r2SCAN+rVV10 run on freestanding (111)-oriented nonpolar Pbcn HfO2 thin film with a thickness of 8 cation layers, 4.9 x 5.7 x 5.2 Å reference cell for hkl, uncovered surfaces (remark: not checked against measurements; the k-mesh can miss a band edge) finished: electron affinity (from the bulk band edge, mean of both faces) = 2.50 eV
one-shot HSE06 on r2SCAN+rVV10 orbitals and geometries run on free-standing (111) slab of monoclinic (P21/c) ZrO2 with 3 cation layers, clean slab (remark: not checked against measurements; the k-mesh can miss a band edge) finished: electron affinity (from the bulk band edge, mean of both faces) = 2.64 eV
r2SCAN+rVV10 run on a free-standing (210) film of 3 cation layers cut from antipolar orthorhombic (Pbca) Hf0.5Zr0.5O2, indexed on a 10.0 × 5.2 × 5.1 Å cell, Hf and Zr in alternate planes, bare (remark: not checked against measurements; it may have no barrier to the lower form; only metastable; the k-mesh can miss a band edge) finished: electron affinity (from the bulk band edge, mean of both faces) = 1.60 eV